Computed values

Task: estimate the DFT (r2SCAN) result for ZrS (P4/nmm) (+1.6% biaxial strain in the (110) plane).
Answer: DOS near E$_F$ (about ±0.2 eV) 0.666 states/eV per atom, strain-induced change in total energy 7.995 meV atom⁻¹ and mean in-plane normal stress in the tension-positive convention 4.070 GPa

Task: estimate the DFT (r2SCAN) result for Al$_7$AuLa$_2$ (P$\bar{4}$m2, tetragonal).
Answer: DOS near E$_F$ (about ±0.2 eV) 0.266 states/eV per atom

Q: What does hybrid DFT (HSE06) give for Sc$_2$MgO (R3m, rhombohedral)?
A: The DOS near E$_F$ (about ±0.2 eV) is 0.599 states/eV per atom and the average Fermi velocity is 3.486 10⁵ m/s.

Q: What does HSEsol give for SnIn$_2$Rh$_2$ (P$\bar{3}$m1, trigonal) (-3% isotropic strain within the (0001) plane)?
A: The DOS near E$_F$ (about ±0.2 eV) is 0.296 states/eV per atom and the mean in-plane normal stress in the tension-positive convention is -7.944 GPa.

Task: estimate the DFT (r2SCAN) result for PtNiGeSi (Pmm2).
Answer: DOS near E$_F$ (about ±0.2 eV) 0.224 states/eV per atom and average Fermi velocity 6.514 10⁵ m/s

Q: What does DFT (LDA) give for AlRu$_3$Ti$_4$ (P4/mmm, tetragonal)?
A: The DOS near E$_F$ (about ±0.2 eV) is 0.639 states/eV per atom.

Q: What does TM give for CuMoCo (P4/nmm, tetragonal) (in the TiMoCu lattice)?
A: The DOS near E$_F$ (about ±0.2 eV) is 0.828 states/eV per atom.

Q: What does HISS give for Nb2CN (I41/amd)?
A: The DOS near E$_F$ (about ±0.2 eV) is 0.350 states/eV per atom.

Q: What does r2SCAN-L give for AlCuPd$_2$ (Cmmm, orthorhombic)?
A: The DOS near E$_F$ (about ±0.2 eV) is 0.288 states/eV per atom and the average Fermi velocity is 7.557 10⁵ m/s.

Q: What does hybrid DFT (HSE06) give for CoTiSi (P$\bar{6}$2m, hexagonal)?
A: The DOS near E$_F$ (about ±0.2 eV) is 0.356 states/eV per atom.

Q: What does DFT (LDA) give for Ti2ZrAl6 (P6/mmm)?
A: The DOS near E$_F$ (about ±0.2 eV) is 0.786 states/eV per atom.

Task: estimate the GAM result for Nb$_2$HfCN$_2$ (Immm, orthorhombic).
Answer: DOS near E$_F$ (about ±0.2 eV) 0.328 states/eV per atom

Task: estimate the DFT (LDA) result for Mo$_2$SiGe (Cmmm, orthorhombic).
Answer: DOS near E$_F$ (about ±0.2 eV) 0.811 states/eV per atom and average Fermi velocity 5.392 10⁵ m/s

Q: What does OFR2 give for Zr$_3$HfC$_2$As$_2$ (P3m1, trigonal)?
A: The DOS near E$_F$ (about ±0.2 eV) is 0.507 states/eV per atom.

Q: What does DFT (LDA) give for CrSe$_2$ (R$\bar{3}$m, rhombohedral)?
A: The DOS near E$_F$ (about ±0.2 eV) is 0.780 states/eV per atom, the average Fermi velocity is 2.534 10⁵ m/s, the degree of spin polarisation around E$_F$ is 79.75 % and the largest local magnetic moment (spin contribution) is 2.327 Bohr magnetons.

Task: estimate the DFT (LDA) result for Si$_3$Sn (Pm$\bar{3}$m, cubic) (remark: doubtful).
Answer: DOS near E$_F$ (about ±0.2 eV) 0.385 states/eV per atom

Task: estimate the TM result for CuSrSb (P$\bar{6}$m2, hexagonal) (in the SrPtSb lattice).
Answer: DOS near E$_F$ (about ±0.2 eV) 0.241 states/eV per atom and average Fermi velocity 3.613 10⁵ m/s

Q: What does DFT-PBEsol give for Cu$_4$Pd (I4/m, tetragonal) (+1.5% [001] uniaxial strain)?
A: The DOS near E$_F$ (about ±0.2 eV) is 0.325 states/eV per atom, the strain-induced change in total energy is 0.707 meV atom⁻¹ and the uniaxial tensile stress (negative in compression) is 1.266 GPa.

Task: estimate the BLYP result for CrMoV2 (Fm-3m, No. 225) (+0.75% uniaxial strain along [110]).
Answer: DOS near E$_F$ (about ±0.2 eV) 0.855 states/eV per atom, average Fermi velocity 5.123 10⁵ m/s, strain-induced change in total energy 0.290 meV atom⁻¹ and uniaxial tensile stress (negative in compression) 0.835 GPa

Q: What does HSEsol give for Ga$_2$La$_3$ (I4/mmm, tetragonal) (in the La$_3$Cd$_2$ lattice)?
A: The DOS near E$_F$ (about ±0.2 eV) is 1.013 states/eV per atom.

Task: estimate the BEEF-vdW result for Al$_2$In$_2$N$_3$As (Cm, monoclinic).
Answer: DOS near E$_F$ (about ±0.2 eV) 0.080 states/eV per atom

Q: What does DFT-PBEsol give for InCu$_5$P (P4/mmm, tetragonal)?
A: The DOS near E$_F$ (about ±0.2 eV) is 0.275 states/eV per atom, the polycrystalline shear modulus in the Voigt-Reuss-Hill approximation is 47.45 GPa, the modulus of elasticity (Hill average) is 127.4 GPa, the elastic stiffness coefficient c$_{11}$ is 204.9 GPa, the elastic stiffness coefficient c$_{12}$ is 90.64 GPa and the elastic stiffness coefficient c$_{13}$ is 108.8 GPa.

Task: estimate the DFT-PBEsol result for TaNb2V2Mo (Cmmm).
Answer: DOS near E$_F$ (about ±0.2 eV) 1.336 states/eV per atom, polycrystalline shear modulus in the Voigt-Reuss-Hill approximation 55.31 GPa, modulus of elasticity (Hill average) 152.1 GPa, VRH Poisson's ratio 0.374, polycrystalline longitudinal sound velocity 5.263 km s⁻¹ and polycrystalline shear wave velocity 2.357 km s⁻¹

Q: What does DFT (r2SCAN) give for ZnPd$_2$CaSr (Imm2, orthorhombic)?
A: The DOS near E$_F$ (about ±0.2 eV) is 0.403 states/eV per atom.